DFT results

crystal; case; method; remark; ¹⁷O QCC (C_Q) [MHz]; quadrupolar asymmetry
low-density a-InGaZnO4 (ρ = 5.53 g/cm³); "O atom (bonded to 2 In and 2 Zn; 3.62 Å from the defect) at an O vacancy holding one H (charge +1; as H on metal; the missing O was bonded to 1 Ga and 2 Zn; nearest metals Ga at 1.7 Å, Zn at 1.8 Å, Zn at 2.4 Å, Zn at 3.3 Å and Zn at 3.4 Å)"; DFT-r2SCAN; "such values missed their lab check; a learned potential made the glass"; 1.17; 0.47